DFT results

compound & symmetry & system & theory & remark & M$_{tot}$ per cell [μ_B] & largest single-site spin moment (m$_{max}$) [μ_B] \\
\hline
ZB indium(III) phosphide & - & neutral P vacancy defect (Vac$_\text{P}$), 32 atoms per supercell & r2SCAN+D4 & doubtful & 0.296 & 0.022 \\
sapphire (aluminum oxide) & - & vanadium on the Al site, substitution level 1/16 & PBE+U & - & 2 & 1.839 \\
GaAlN$_2$ (gallium aluminum nitride) & P3m1 & neutral Ga vacancy defect (Vac$_\text{Ga}$) (site 2 of 2), 32 atoms per supercell & DFT (PBE) & doubtful: the moment doesn't fit the electron count, so bands are partly filled on this k-mesh & 1.723 & 0.395 \\
Ge$_3$Si$_3$N$_8$ & P-6 & neutral N vacancy defect (Vac$_\text{N}$) (next to 1 Ge and 2 Si), 28 atoms per supercell & DFT (LDA) & doubtful & 0.192 & 0.044 \\
tetragonal LiH$_2$N & - & neutral Li vacancy defect (Vac$_\text{Li}$) (4-fold site), 32 atoms per supercell & DFT (PBEsol) & - & 1 & 0.057 \\
antifluorite lithium selenide & - & As on the Se site (As$_\text{Se}$), substitution level 1/16 & DFT (PBE) & - & 1 & 0.290 \\
Pb$_2$ZnO$_3$ (lead zinc oxide) & P4mm & Tl on the Pb site (Tl$_\text{Pb}$) (site 1 of 4), Tl doping level: 12.5% & rev-vdW-DF2 & doubtful & 0.261 & 0.021 \\
trirutile Ta$_2$VO$_6$ & - & neutral vanadium vacancy defect (Va$_\text{V}$), 36 atoms per supercell & DFT (PBE) & - & 6.997 & 2.041 \\